DFT results

hexagonal germanium(IV) oxide, Si-Y pair (Si_Ge–Y_Ge), charge 0, spin 1/2, about C1 symmetry, nucleus: Ge with 4 O at 1.73 to 1.80 Å, 1.8 Å from the atom with the most spin
functional: PBEsol on HSE06 geometries
remark: a lower, rearranged state exists
⁷³Ge quadrupolar coupling constant: -11.6 MHz
spin-up minus spin-down electron count in the atom's Voronoi cell: -0.007 electrons